Computed values

We ran DD-PBE0 on HSE06 geometries on the F-H pair (F_O–H_i) in ferroelectric orthorhombic HfO2 (charge -1, spin 1/2, on the O site with 3 Hf at a mean 2.10 Å, about C1 symmetry, nucleus: Hf with 6 O at 2.10 to 2.41 Å, 1 F at 2.13 Å and 1 H at 2.19 Å, 3.52 Å from the atom with the most spin) (remark: this charge is never the stable one; the electron may be partly the host's own) and found that its net unpaired spin inside the atomic Voronoi polyhedron is 0.177 electrons.
We ran r²SCAN on HSE06 geometries on the Cl-Sc pair (Cl_C–Sc_Si) in 4H-SiC (4H polytype, charge -1, spin 1/2, on the hexagonal site of C and the quasi-cubic site of Si, about C1 symmetry, nucleus: Si with 4 C at 1.88 to 1.89 Å and 1 Si at 2.63 Å, 2.63 Å from the atom with the most spin) and found that its net unpaired spin inside the atomic Voronoi polyhedron is 0.057 electrons.
We ran r²SCAN on HSE06 geometries on the Be-In pair (Be_Ga–In_Ga) in GaN (charge 0, spin 1/2, about C1 symmetry, nucleus: In with 4 N at 2.10 to 2.12 Å, part of the defect, 3.82 Å from the atom with the most spin) and found that its net unpaired spin inside the atomic Voronoi polyhedron is 0.000 electrons.
When the Sr-vacancy pair (Sr_La–V_O) in A-La2O3 (charge 0, spin 1/2, on the O site with 6 La at a mean 2.73 Å, about Cs symmetry, nucleus: La with 6 O at 2.30 to 2.72 Å, with the most spin) is calculated with DD-PBE0 on HSE06 geometries, the net unpaired spin inside the atomic Voronoi polyhedron is 0.131 electrons.
We ran r²SCAN on HSE06 geometries on the B-S pair (B_Ge–S_Ge) in Ge (at the measured lattice, charge 0, spin 1/2, about Cs symmetry, nucleus: Ge with 3 Ge at 2.42 to 2.43 Å, with the most spin) and found that its net unpaired spin inside the atomic Voronoi polyhedron is 0.455 electrons.
We ran r²SCAN on HSE06 geometries on the Ga-La pair (Ga_Zr–La_Zr) in baddeleyite (ZrO2) (charge -1, spin 1/2, about C1 symmetry, nucleus: La with 7 O at 2.24 to 2.52 Å, part of the defect, 4.44 Å from the atom with the most spin) (remark: this charge is never the stable one) and found that its net unpaired spin inside the atomic Voronoi polyhedron is 0.015 electrons.
When the F-Sc pair (F_O–Sc_Hf) in ordered Hf0.5Zr0.5O2 (Pc) (polar orthorhombic phase, Hf and Zr in alternate (001) planes, charge -1, spin 1/2, on the O site with 2 Hf and 1 Zr at a mean 2.11 Å, about C1 symmetry, nucleus: Hf with 7 O at 2.06 to 2.32 Å, 3.26 Å from the atom with the most spin) is calculated with DD-PBE0 on HSE06 geometries, the net unpaired spin inside the atomic Voronoi polyhedron is 0.082 electrons.
When the F-Sc pair (F_O–Sc_Mg) in MgO (charge 0, spin 1, about Cs symmetry, nucleus: Sc with 5 O at 2.19 to 2.26 Å and 1 F at 2.34 Å, part of the defect and with the most spin) is calculated with DD-PBE0 on HSE06 geometries (remark: the ground state is unsure), the net unpaired spin inside the atomic Voronoi polyhedron is 0.949 electrons.
When the Ge-Ge pair (Ge_Al–Ge_Al) in α-Al2O3 (R-3c) (charge +1, spin 1/2, about C3 symmetry, nucleus: O with 2 Al at 1.85 to 1.88 Å and 1 Ge at 1.93 Å, 2.25 Å from the atom with the most spin, mean of 3 alike) is calculated with r²SCAN on HSE06 geometries (remark: this charge is never the stable one), the net unpaired spin inside the atomic Voronoi polyhedron is 0.071 electrons.
When Ge on the P site (Ge_P) in InP (charge 0, spin 1/2, about C1 symmetry, nucleus: Ge with 4 In at 2.57 to 2.70 Å, part of the defect and with the most spin) is calculated with PBEsol on HSE06 geometries (remark: sensitive to the k-mesh), the net unpaired spin inside the atomic Voronoi polyhedron is 0.196 electrons.
When the Al-S pair (Al_Si–S_O) in alpha-quartz SiO2 (charge +2, spin 1/2, about C1 symmetry, nucleus: Al with 4 O at 1.66 to 1.92 Å and 1 Si at 2.62 Å, part of the defect, 3.57 Å from the atom with the most spin) is calculated with hybrid DFT (HSE06), the net unpaired spin inside the atomic Voronoi polyhedron is 0.000 electrons.
When Si on Hf's site next to Y on Hf's site in HfSiO4 (I41/amd) (charge -2, spin 1/2, about C1 symmetry, nucleus: Si with 3 O at 1.70 to 1.75 Å, part of the defect and with the most spin) is calculated with r²SCAN on HSE06 geometries, the net unpaired spin inside the atomic Voronoi polyhedron is 0.633 electrons.
We ran PBEsol on HSE06 geometries on Cr on Ga's site in zinc-blende GaP (F-43m) (charge -2, spin 5/2, about Td symmetry, nucleus: Cr with 4 P at 2.40 Å, part of the defect and with the most spin) and found that its net unpaired spin inside the atomic Voronoi polyhedron is 3.897 electrons.
When La on Zr's site next to a vacancy of O in ZrSiO4 (I41/amd) (charge -2, spin 1/2, about Cs symmetry, nucleus: Zr with 7 O at 2.13 to 2.32 Å, with the most spin) is calculated with PBEsol on HSE06 geometries, the net unpaired spin inside the atomic Voronoi polyhedron is 0.402 electrons.
When O on As's site next to Se on As's site in zinc-blende GaAs (F-43m) (charge +1, spin 1/2, about Cs symmetry, nucleus: Se with 4 Ga at 2.54 to 2.58 Å, part of the defect, 2.58 Å from the atom with the most spin) is calculated with r²SCAN on HSE06 geometries (remark: this charge is never the stable one), the net unpaired spin inside the atomic Voronoi polyhedron is 0.053 electrons.
When Ni on Si's site in Si2N2O (Cmc21) (charge -1, spin 3/2, about C1 symmetry, nucleus: Ni with 1 O at 1.78 Å and 3 N at 1.87 to 1.88 Å, part of the defect and with the most spin) is calculated with r²SCAN on HSE06 geometries, the net unpaired spin inside the atomic Voronoi polyhedron is 1.948 electrons.
When Cr on the Sn site (Cr_Sn) in rutile SnO2 (charge +2, spin 1, about C2v symmetry, nucleus: Sn with 6 O at 2.02 to 2.21 Å, 4.08 Å from the atom with the most spin, mean of 2 alike) is calculated with r²SCAN on HSE06 geometries, the net unpaired spin inside the atomic Voronoi polyhedron is -0.007 electrons.
When Ni on Si's site in zinc-blende SiGe (F-43m) (an ordered alloy, charge -1, spin 1/2, about Cs symmetry, nucleus: Ge with 4 Si at 2.40 Å, 6.1 Å from the atom with the most spin, mean of 2 alike) is calculated with hybrid DFT (HSE06) (remark: not the lowest state that a search found; not HSE06's ground state), the net unpaired spin inside the atomic Voronoi polyhedron is 0.015 electrons, the site-projected net spin of s character (PAW sphere) is 0.002 electrons, the site-projected net spin of p character (PAW sphere) is 0.007 electrons and the integrated d spin density inside the atomic PAW sphere is 0.001 electrons.
We ran DD-PBE0 on HSE06 geometries on the Al-Li pair (Al_Ga–Li_Ga) in β-Ga2O3 (C2/m) (charge +1, spin 3/2, on the Ga site with 4 O at a mean 1.84 Å and the Ga site with 6 O at a mean 2.00 Å, about C1 symmetry, nucleus: Al with 6 O at 1.87 to 2.02 Å, part of the defect, 1.94 Å from the atom with the most spin) (remark: the ground state is unsure) and found that its net unpaired spin inside the atomic Voronoi polyhedron is -0.007 electrons.
When vanadium on the Si site in beta-Si3N4 (charge -2, spin 3/2, about Cs symmetry, nucleus: Si with 4 N at 1.64 to 1.75 Å, 3.14 Å from the atom with the most spin) is calculated with DD-PBE0 on HSE06 geometries, the net unpaired spin inside the atomic Voronoi polyhedron is 0.018 electrons.
We ran DD-PBE0 on HSE06 geometries on a Rh interstitial (Rh_i) in Si (charge +1, spin 1, about Td symmetry, nucleus: Si with 4 Si at 2.33 to 2.35 Å, 4.82 Å from the atom with the most spin, mean of 4 alike) and found that its net unpaired spin inside the atomic Voronoi polyhedron is 0.002 electrons.
We ran r²SCAN on HSE06 geometries on a Si-vacancy complex (Si_C–V_C) in diamond (C) (charge -1, spin 1/2, about C2h symmetry, nucleus: C with 3 C at 1.52 to 1.56 Å and 1 Si at 1.95 Å, 2.68 Å from the atom with the most spin, mean of 2 alike) and found that its net unpaired spin inside the atomic Voronoi polyhedron is -0.003 electrons.
We ran PBEsol on HSE06 geometries on the Ag-Sn pair (Ag_Zn–Sn_Zn) in ZnO (charge +2, spin 1/2, about C1 symmetry, nucleus: Ag with 4 O at 2.03 to 2.51 Å, part of the defect and with the most spin) and found that its net unpaired spin inside the atomic Voronoi polyhedron is 0.309 electrons.
When Hf on the Y site (Hf_Y) in cubic Y2O3 (charge 0, spin 1/2, on the Y site with 6 O at a mean 2.28 Å, about C1 symmetry, nucleus: Y with 6 O at 2.24 to 2.38 Å, 3.81 Å from the atom with the most spin) is calculated with hybrid DFT (HSE06), the net unpaired spin inside the atomic Voronoi polyhedron is 0.131 electrons, the site-projected net spin of s character (PAW sphere) is 0.005 electrons, the site-projected net spin of p character (PAW sphere) is 0.019 electrons, the integrated d spin density inside the atomic PAW sphere is 0.060 electrons and the f component of the site's PAW-sphere spin magnetisation is 0.004 electrons.